aqueous [ReO2F2(OH)(H2O)] (distorted octahedral, singlet) was studied in B3LYP-D4/C-PCM with no outer waters, where its minimum bond length r_min(Re–F) equals 1.907 Å, its maximum Re–F bond length equals 1.957 Å, its shortest bond length from Re to oxo equals 1.692 Å, its longest bond length from Re to oxo equals 1.698 Å, its Re–O(hydroxide) bond distance equals 1.876 Å and its Re–O_w bond distance equals 2.305 Å.